Computed values

- BaMg$_4$Zn$_2$ in Cmmm: r2SCAN C11 46.0 GPa, C12 33.9 GPa, C13 30.6 GPa, C22 41.0 GPa, C23 33.9 GPa, C33 48.1 GPa
- Zr$_4$Cr$_4$Si$_7$ in I4/mmm: r2SCAN C11 283 GPa, C12 75.1 GPa, C13 60.9 GPa, C33 261 GPa, C44 106 GPa, C66 101 GPa
- WRu$_3$ in Pmm2: r2SCAN C11 547 GPa, C12 202 GPa, C13 220 GPa, C22 635 GPa, C23 193 GPa, C33 569 GPa
- Ca$_2$Ni$_2$Si in Fdd2: r2SCAN C11 109 GPa, C12 66.5 GPa, C13 43.6 GPa, C22 125 GPa, C23 46.6 GPa, C33 107 GPa
- Ta$_2$VIr in Fm$\bar{3}$m: r2SCAN C11 452 GPa, C12 159 GPa, C44 76.6 GPa
- YRh$_2$Si$_2$ in P4/nmm: r2SCAN C11 246 GPa, C12 125 GPa, C13 133 GPa, C33 242 GPa, C44 58.8 GPa, C66 64.3 GPa
- Rb$_3$GeS$_3$ in C2/m: r2SCAN+rVV10 C11 46.4 GPa, C12 11.7 GPa, C13 16.5 GPa, C22 36.8 GPa, C23 15.6 GPa, C33 42.0 GPa
- Sc$_2$MnSi$_2$ in C2/m: r2SCAN C44 82.9 GPa, C55 74.7 GPa, C66 92.5 GPa, C15 -4.6 GPa, C25 -3.1 GPa, C35 7.1 GPa
- LiFeP3O9 in P212121: r2SCAN+U C11 148 GPa, C12 58.6 GPa, C13 52.3 GPa, C22 135 GPa, C23 32.2 GPa, C33 131 GPa
- MgAg$_7$Al$_4$ in P$\bar{3}$m1: r2SCAN C11 174 GPa, C12 78.3 GPa, C13 53.2 GPa, C33 185 GPa, C44 27.8 GPa, C14 -29.2 GPa
- Ti4CAs2P in P-3m1: r2SCAN C11 255 GPa, C12 90.1 GPa, C13 112 GPa, C33 281 GPa, C44 147 GPa, C14 18.1 GPa
- CaAu$_2$Al$_5$ in Immm: r2SCAN C11 145 GPa, C12 62.9 GPa, C13 47.8 GPa, C22 172 GPa, C23 68.4 GPa, C33 171 GPa
- Ta5Co in C2/m: r2SCAN C44 81.4 GPa, C55 80.1 GPa, C66 81.3 GPa, C15 -8.0 GPa, C25 8.9 GPa, C35 7.7 GPa
- La2Au6Ge3 in P-62m: r2SCAN C11 147 GPa, C12 92.7 GPa, C13 63.8 GPa, C33 124 GPa, C44 5.8 GPa
- Sc$_6$C$_2$NS$_2$ in C2/m: r2SCAN C44 85.0 GPa, C55 91.0 GPa, C66 88.9 GPa, C15 -11.9 GPa, C25 9.9 GPa, C35 -0.1 GPa
- BaSrInSn in Amm2: r2SCAN C44 15.8 GPa, C55 18.0 GPa, C66 28.2 GPa
- AgPdO$_2$ in C2/m: r2SCAN C46 -13.3 GPa
- Pd$_7$InSb$_2$ in I4/mmm: r2SCAN C11 168 GPa, C12 127 GPa, C13 125 GPa, C33 183 GPa, C44 63.0 GPa, C66 62.5 GPa
- Sr3CeFe2O9 in P-3m1: r2SCAN+U C11 239 GPa, C12 91.2 GPa, C13 94.2 GPa, C33 193 GPa, C44 77.3 GPa, C14 0.6 GPa
- CuAuTe$_4$ in P2/c: r2SCAN+rVV10 C11 126 GPa, C12 20.3 GPa, C13 18.8 GPa, C22 42.1 GPa, C23 30.6 GPa, C33 88.9 GPa
- SrLa$_5$P$_6$ in C2/m: r2SCAN+rVV10 C44 46.5 GPa, C55 46.5 GPa, C66 36.2 GPa, C15 -14.4 GPa, C25 14.5 GPa, C35 0.6 GPa
- TlAgV$_2$O$_6$ in C2/c: r2SCAN C44 10.4 GPa, C55 11.9 GPa, C66 17.3 GPa, C15 2.4 GPa, C25 2.8 GPa, C35 2.7 GPa
- zirconium titanate in P2/c: r2SCAN C11 446 GPa, C12 126 GPa, C13 155 GPa, C22 219 GPa, C23 146 GPa, C33 442 GPa
- MgHg$_3$Te$_4$ in I$\bar{4}$2m: r2SCAN+rVV10 C11 51.6 GPa, C12 37.0 GPa, C13 36.8 GPa, C33 51.7 GPa, C44 19.2 GPa, C66 19.1 GPa